PET-OMat-S (machine-learned potential) predicts that Ni4Pt3 (R3) has a G_VRH of 74.01 GPa, a Hill Young's modulus E_H of 198.8 GPa, a c11 of 329.1 GPa, a c12 of 162.8 GPa, a c13 of 142.1 GPa and a c33 of 343.4 GPa.

PET-OMat-S (machine-learned potential) gives CuIn4Ir3La2 (P-4m2) an atomic volume of 22.3 Å³/atom.

MACE-MPA-0 (machine-learned potential) gives Fe2InZr (P4/mmm) an atomic volume of 16.0 Å³/atom.

PBEsol+DMFT gives Ba2FeNbO6 (Fm-3m) (remark: not the ground state) a maximum long-time d-shell magnetic moment in the paramagnetic phase of 4.702 Bohr magnetons and a largest instantaneous d-electron local moment of 4.730 Bohr magnetons.

PET-OMat-S (machine-learned potential) predicts that ordered CoGa0.8Al0.2 (P4/mmm) (remark: without LO-TO splitting) has a highest Γ-point phonon frequency of 347 cm⁻¹.

WC gives Ti2TaMoC3 (P-1) (P-1 order with 60% unlike pairs) (remark: doubtful: it includes the strain energy of another functional's geometry) an enthalpy of formation of -0.73 eV/atom.

r2SCAN predicts that AlCu2GaSe4 (Aem2) (+1.2% (001) biaxial strain) has a total energy per atom referenced to zero strain of 1.499 meV/atom and a mean biaxial stress (tension positive) of 0.945 GPa.

PBEsol gives As2NbPb2Ti (P4mm) (remark: without LO-TO splitting) a highest Γ-point phonon frequency of 262 cm⁻¹.

r2SCAN predicts that O8P2PbZr (C2/m) (remark: doubtful) has a hole effective mass (harmonic mean over directions) of 1.430 m_0.

HSEsol gives CsKAl2Pb2 (P4mm) (on the lattice of CsKIn2Pb2) a calculated band-gap energy of 0.00 eV.

HSE06 gives Cd4Hg2SSeTe4 (C222) (+0.5% (001) biaxial strain) a maximum distance from Se to its first-shell neighbors of 2.709 Å and a (001) out-of-plane strain of -0.662 %.

HSE06+D3 gives C7H6ClN3O4S2 (P1) (+1% (001) biaxial strain) a calculated minimum direct energy gap of 4.632 eV.

LDA gives ε-Fe2N-type CW2 (-2% (11-20) biaxial strain) a density of electronic states g(E) within roughly 0.2 eV on either side of the Fermi level of 0.563 states/eV per atom.

r2SCAN gives GeS4Sc5 (I4/m) a calculated band-gap energy of 0.00 eV.

r2SCAN gives AlYZn (P63/mmc) (-3.6% biaxial strain in (0001), no Poisson relaxation) (remark: doubtful: the average over energy may be far from the value at the Fermi level itself, and can even change the other way) a density of electronic states g(E) within roughly 0.2 eV on either side of the Fermi level of 0.498 states/eV per atom.

GFN1-xTB (tight binding) gives CGe7 (P-43m) a min. optical phonon freq. at Γ (imag. as negative) of 70.13 cm⁻¹.